Calculated properties

TiV2AlC2 (P6_3/mmc) by PBE -> volume 11.5 Å3/atom
chalcopyrite zinc tin phosphide by PBEsol -> harmonic mean of the directional hole effective masses 0.145 m0
Pd3Al (Pm-3m) by r2SCAN -> volume 14.5 Å3/atom
Ba2SrTi3O9 (Pmm2), -1.2% [001] uniaxial strain by rigid-ion Morse (force field) (remark: doubtful) -> volume 12.5 Å3/atom
CdSn2ZnO4 (Imm2) by LDA -> volume 16.0 Å3/atom
PdPt2Ni (Pmmm), -2.4% uniaxial strain along [010] by PET-OMat-S (machine-learned potential) -> volume 14.4 Å3/atom
Al2Rh (P4/mmm), under +6.75% shear between [100] and [001] by PBE (remark: without LO-TO splitting) -> top zone-centre optical mode 377 cm-1
beta-TiPt by PBE -> density of states N(E) averaged over approximately EF ± 0.2 eV 1.450 states/eV per atom, average band velocity magnitude at EF 3.825 10⁵ m/s
WV5N6 (C2/m) by MACE-MPA-0 (machine-learned potential) (remark: without LO-TO splitting) -> top zone-centre optical mode 453 cm-1
YSc4N5 (I4/m), +2% equibiaxial strain in (110) by PBEsol -> E(ε) − E(0) 12.45 meV/atom, average in-plane stress (tensile positive) 8.130 GPa
Ru3Rh (P-6m2) by PBE -> volume 13.8 Å3/atom
LuWAs3 (R-3c) by SCAN -> density of states N(E) averaged over approximately EF ± 0.2 eV 0.587 states/eV per atom